Simulation summary

## ZrNb3Fe8 (P-4m2), (103) surface
DFT (r2SCAN) results
surface energy σ: 2.61 J m⁻²

## MgSc₅Si (No. 63)
DFT (r2SCAN) results
calculated E_gap: 0.00 eV

## CaMn₂NaO₁₂Y₂Zr₂ (No. 9)
DFT (r2SCAN) results
calculated E_gap: 0.32 eV

## N₄Sc₂SeSi₂ (No. 14)
r2SCAN+rVV10 results
formation energy from the elements: -1.54 eV atom⁻¹

## CCaN₂ (No. 58)
DFT (r2SCAN) results
magnetic moment: 0.00 μ_B/atom

## Ba2Fe3O7 (I-4)
DFT (r2SCAN) results
magnetic moment: 0.00 μ_B/atom

## P₄Sc₂Sr₃ (No. 15)
DFT (r2SCAN) results
magnetic moment: 0.00 μ_B/atom

## AlGe (No. 63)
DFT (r2SCAN) results
formation energy from the elements: 0.02 eV atom⁻¹

## Au₂Mn₂Te (No. 129)
r2SCAN+rVV10 results
max. atomic moment: 4.30 μ_B
saturation magnetic polarisation J_s: 0.40 T
absolute value of the spin polarization at E_F: 3 %
min(E_non-FM) − E_FM: -113 meV per magnetic atom

## AcS₃Sb (No. 15)
r2SCAN+rVV10 results
calculated E_gap: 1.79 eV

## As₂CoRuTiV (No. 11)
DFT (r2SCAN) results
magnetic moment: 0.00 μ_B/atom

## Mo₂O₇Zr (No. 2)
r2SCAN+rVV10 results
magnetic moment: 0.00 μ_B/atom